According to optB88-vdW, rock-salt calcium selenide (at 3 GPa) has a hole mass (harmonic mean over directions) of 0.388 m_e.

At the DFT-PBE level, Al2N3Sc (P3m1) shows a hole mass (harmonic mean over directions) of 1.880 m_e.

According to DFT-PBEsol, Li4HCl3 (Pm-3m) has a hole mass (harmonic mean over directions) of 1.471 m_e, a shear modulus (Hill average) of 25.29 GPa, a Young's modulus (Hill average) of 61.04 GPa, a highest zone-centre vibration of the computed cell of 529.4 cm⁻¹, a Poisson's ratio (Hill average) of 0.207 and a longitudinal speed of sound in a polycrystal of 6.033 km/s.

According to WC, zinc-blende ZnTe (at 1 GPa) has a hole mass (harmonic mean over directions) of 0.184 m_e. When ZnTe (F-43m) at ambient pressure is measured, the hole mass is 0.68 m_e.